{"formula": "bare Co(0001)", "case": "band of the bend of CH bonded to two C (mixed with the bend of CH bonded to two C and two Co; the highest in wavenumber of 3 such; one mode per cell) at the reacting site after the step aniline → NHPh* + H* (aniline dissociates at a bond to H), 0.8 nm² cell", "xc": "rev-vdW-DF2", "remark": "not checked against measurements; the product may have lower forms", "infrared intensity (per cell, field normal to the surface) [km/mol]": 0.1}
{"formula": "gaseous CoCl2(NCMe)", "case": "name: (acetonitrile)dichlorocobalt", "xc": "PBE0-D3(BJ)//ωB97X-D3(BJ)", "remark": "not checked against measurements; the ion may have a lower form", "adiabatic electron affinity (the anion is in loosely held pieces) [eV]": 1.97}
{"formula": "otherwise H-covered Ge(001)-2×1", "case": "reaction I* + H* → HI(g) (recombinative desorption) at neighbouring atoms of two dimers in one row (Ge-I and Ge-H), 2.56 nm² cell", "xc": "r2SCAN+rVV10", "zero-point correction to the reaction energy (to the separated products) [eV]": -0.09}
{"formula": "gas-phase reaction Al(CH3CH(CH3)O)(CH3)2 + SiCl(OSiH3)3 → Al(CH3)2Cl + Si(OSiH3)3(OCH(CH3)2)", "case": "second reactant: a molecular model of a chloride; surface modeled: silica", "xc": "transition-state theory with Eckart tunneling on PW6B95-D3(BJ)//ωB97X-D3(BJ)", "remark": "not checked against measurements; overstated, as the saddle lies below the reactants", "log10 of the rate constant in cm³ molecule⁻¹ s⁻¹ (100 °C, high-pressure limit)": -14.1, "log10 of the rate constant in cm³ molecule⁻¹ s⁻¹ (200 °C, high-pressure limit)": -14.9, "log10 of the rate constant in cm³ molecule⁻¹ s⁻¹ (300 °C, high-pressure limit)": -15.3, "log10 of the rate constant in cm³ molecule⁻¹ s⁻¹ (400 °C, high-pressure limit)": -15.6}
{"formula": "amorphous In-Ga-Zn oxide (In:Ga:Zn = 3:1:1)", "case": "O atom (bonded to 2 In and 1 Ga; 2.49 Å from the defect) at interstitial H (charge -1; as H on metal; nearest metals Zn at 1.6 Å, Ga at 1.8 Å, In at 3.1 Å, In at 3.3 Å and In at 3.3 Å)", "xc": "LAK on r2SCAN geometries", "remark": "such values missed their lab check; a learned potential made the glass; usually not the lowest form at this charge", "quadrupole coupling C_Q of ¹⁷O [MHz]": 5.79}
{"formula": "Mo", "sg": "Im3̄m, cubic", "case": "pair of an off-centre F in a vacant Mo site and a substitutional S on the Mo site, 108-site supercell, 2.67 Å apart, on lattice sites 2.73 Å apart, sharing no host neighbours, F beside 4 Mo", "xc": "r²SCAN", "remark": "this method missed its lab check on indium's pairs in Cu and Ag; may include binding to the vacancy beside F", "binding energy (positive if they attract) [eV]": 1.281}
{"formula": "clean TiO₂-terminated (001) surface of tetragonal SrTiO₃", "case": "etch step CHF3(g) → CHF2 (on 1 O and 1 Ti) + F (on 1 Ti) (CHF3 breaking its C-F bond), 1.21 nm² cell", "xc": "r2SCAN+rVV10", "F-C distance at the transition state (a bond that the reaction breaks) [Å]": 2.14, "lower bound on the transition state's imaginary frequency [cm-1]": 347}
{"formula": "clean rutile-type SnO₂(110)", "case": "etch step PF3(g) → F (on 1 Sn) + PF2 (on 1 O and 1 Sn) (PF3 breaking its P-F bond), 1.29 nm² cell", "xc": "transition-state theory on rev-vdW-DF2//r2SCAN+rVV10", "remark": "not checked against measurements; sensitive to the slab's thickness", "log10 of the rate of crossing the barrier in s⁻¹ (from the gas at 1 Torr, per free site, 250 °C)": 3.7, "log10 of the rate of crossing the barrier in s⁻¹ (from the gas at 1 Torr, per free site, 600 °C)": 2.8, "log10 of the rate constant of crossing the barrier in s⁻¹ (from the adsorbed state, 25 °C)": 7.1, "log10 of the rate constant of crossing the barrier in s⁻¹ (from the adsorbed state, 250 °C)": 9.3, "log10 of the rate constant of crossing the barrier in s⁻¹ (from the adsorbed state, 600 °C)": 10.5}
{"formula": "amorphous InGaZnO4", "case": "O atom (neighbours Zn at 1.88 Å (which has 4 O), Zn at 2.02 Å (4 O), Zn at 2.03 Å (4 O), In at 2.31 Å (4 O); 2.54 Å from the defect) at an O vacancy holding one H (charge -1; as H on metal; the missing O was bonded to 2 In, 1 Ga and 1 Zn; nearest metals In at 1.8 Å, Zn at 1.9 Å, Ga at 2.3 Å, In at 2.6 Å and Zn at 3.0 Å)", "xc": "r²SCAN", "remark": "not checked against measurements; a learned potential made the glass; it may ionize in a larger cell; metals trap two of the electrons, and in HSE06 such forms are almost never as stable as charge +1; without the cell's charged background, about 0.2 eV higher per unit of positive charge; with the core hole its sign may differ", "initial-state O 1s binding-energy shift (relative to its element's mean in the defect-free film) [eV]": -0.54, "initial-state O 1s binding-energy shift (relative to the same atom without the defect) [eV]": -0.65}
{"formula": "non-crystalline In-Zn oxide of metal composition In:Zn = 1:1", "case": "O atom (neighbours Zn at 1.95 Å (which has 4 O), In at 2.09 Å (5 O), In at 2.16 Å (6 O), In at 2.23 Å (5 O); 2.56 Å from the defect) at an O vacancy holding one H (charge +1; as H on metal; the missing O was bonded to 3 In and 1 Zn; nearest metals Zn at 1.8 Å, In at 2.2 Å, In at 2.3 Å, In at 2.8 Å and In at 2.9 Å)", "xc": "r²SCAN", "remark": "not checked against measurements; a learned potential made the glass; without the cell's charged background, about 0.2 eV higher per unit of positive charge; with the core hole its sign may differ", "initial-state O 1s binding-energy shift (relative to its element's mean in the defect-free film) [eV]": 0.10, "initial-state O 1s binding-energy shift (relative to the same atom without the defect) [eV]": 0.31}
{"formula": "single strontium atom on free-standing graphene with a divacancy whose 4 rim atoms alternate N, O, N, ...", "xc": "rev-vdW-DF2 on r2SCAN+rVV10 geometries", "remark": "the same calculation in r2SCAN+rVV10 missed its lab check", "binding energy (at its deepest site, against the free atom, positive if bound) [eV]": 3.49, "energy relative to the free atom (at the transition state for passing through) [eV]": -1.69, "energy relative to an adatom on the pristine sheet (at its deepest site) [eV]": -2.56, "energy relative to an adatom on the pristine sheet (at the transition state for passing through) [eV]": -0.76}
{"formula": "HCN* on NbSi₂(101̄2) (Si-terminated) with 2.0 N per nm² pre-adsorbed", "case": "1.53 nm² cell", "xc": "rev-vdW-DF2", "remark": "this method missed its lab check on clean surfaces; the surface itself rearranges; the search may have missed a lower arrangement of the layer", "adsorption energy (negative if bound) [eV]": -2.11, "change in adsorption energy from the clean surface (positive if weaker) [eV]": 0.07}
{"formula": "fluorinated α-Al₂O₃(0001) with 15.3 F/nm²", "case": "ligand transfer F* + AlH(CH3)2 → H* + AlF(CH3)2, which hands H to a top Al atom (originally bonded to 3 O and 3 F), 1.37 nm² cell", "xc": "transition-state theory on RPBE//r2SCAN+rVV10", "remark": "r2SCAN+rVV10 missed its lab check on barriers; a lower path may exist", "log10 of the rate of crossing the barrier in s⁻¹ (from the gas at 1 Torr, per free site, 150 °C)": -25.4, "log10 of the rate of crossing the barrier in s⁻¹ (from the gas at 1 Torr, per free site, 250 °C)": -20.4, "log10 of the rate of crossing the barrier in s⁻¹ (from the gas at 1 Torr, per free site, 350 °C)": -16.9}
{"formula": "amorphous Ga-Zn oxide (Ga:Zn = 1:2)", "case": "O atom (bonded to 1 Ga and 2 Zn at 1.81 to 1.98 Å) (the higher in coupling of 2 such), defect-free, quenched sample 4", "xc": "LAK on r2SCAN geometries", "remark": "such values missed their lab check; a learned potential made the glass", "quadrupole coupling C_Q of ¹⁷O [MHz]": 4.75}
{"formula": "aqueous equilibrium [Pb(C3H2O4)(H2O)3] + 2 H2O ⇌ [Pb(C3H2O4)(OH)(H2O)4]⁻ + H⁺", "case": "ligand, in any protonation state: malonate", "xc": "r2SCAN-D4/SMD//B3LYP-D4 with 12 explicit outer waters", "remark": "the same calculation in ωB97M-V/SMD missed its lab check; the method's mean absolute error on like measurements is 2.6 log units", "pKa at 25 °C": 7.8}
{"formula": "bixbyite In₂O₃", "case": "nearest-neighbor Hᵢ–C_O pair, net spin 1 μB at charge +2 and 0 μB at charge +1", "xc": "HISS", "remark": "it has rearranged away from the named sites; one charge is never the lowest (negative U); the host also self-traps holes; such values missed their lab check", "emission width at 0 K (hole capture at charge +1) [eV]": 0.48}